Computed values

A sheet of InGaSeS was studied in HSE06 (remark: doubtful: it includes the strain energy of another functional's geometry), where its enthalpy of mixing from the two-dimensional end members InGaS2 and InGaSe2 of the same structure type equals 3.203 meV/atom.